IrMn₂ [I4/mmm] | r²SCAN | ρ_calc: 11.84 g/cm3 | cohesive energy Ec: 4.92 eV per atom | DOS at EF: 0.33 per eV per atom
BiO₆RuTc [P3̄1c] | r²SCAN | ρ_calc: 7.23 g/cm3 | decomposition energy (negative if stable): 46 meV per atom | cohesive energy Ec: 4.90 eV per atom
GeMg₂O₄ [Imma] | r²SCAN | ρ_calc: 4.26 g/cm3 | cohesive energy Ec: 5.18 eV per atom [expt.: GeMg2O4 (olivine, Pnma): density 4.018 g/cm³ (298 K)]
Y2TaS5 [C2/m] | r²SCAN+rVV10 | ρ_calc: 5.50 g/cm3 | decomposition energy (negative if stable): 92 meV per atom | cohesive energy Ec: 5.93 eV per atom | DOS at EF: 0.12 per eV per atom
MoO₇Si₂ [P2₁] | r²SCAN+rVV10 | ρ_calc: 3.42 g/cm3 | decomposition energy (negative if stable): 23 meV per atom | cohesive energy Ec: 6.20 eV per atom
Au₃P₂Y [Cm] | r²SCAN+rVV10 | ρ_calc: 9.62 g/cm3 | decomposition energy (negative if stable): 73 meV per atom | cohesive energy Ec: 4.41 eV per atom | DOS at EF: 0.20 per eV per atom
FeLi₄O₁₁Rh₅ [P6₃/mmc] | r²SCAN+U | ρ_calc: 6.25 g/cm3 | decomposition energy (negative if stable): 30 meV per atom
CeTiGe2 [I41/amd] | r²SCAN | ρ_calc: 6.59 g/cm3 | decomposition energy (negative if stable): 87 meV per atom | cohesive energy Ec: 4.81 eV per atom | DOS at EF: 0.73 per eV per atom